Computed values

ScZr2MgN (P4/mmm), +1.6% (001) biaxial strain; HISS; near-Fermi-level density of states (DOS, window half-width ≈ 0.2 eV): 0.375 states/eV per atom; E_strain: 8.570 meV/atom; mean in-plane stress σ_∥ (positive = tensile): 4.518 GPa
YNi2SiP (I4mm); r²SCAN+rVV10; near-Fermi-level density of states (DOS, window half-width ≈ 0.2 eV): 0.406 states/eV per atom
Nb4CN (Cmmm); LDA (VWN); near-Fermi-level density of states (DOS, window half-width ≈ 0.2 eV): 0.662 states/eV per atom
Zr2Ni2Sn (Cmmm), ε_biax = +1.5% in the (010) plane, all other strains zero; DFT (PBEsol); near-Fermi-level density of states (DOS, window half-width ≈ 0.2 eV): 0.662 states/eV per atom; E_strain: 6.893 meV/atom; mean in-plane stress σ_∥ (positive = tensile): 4.109 GPa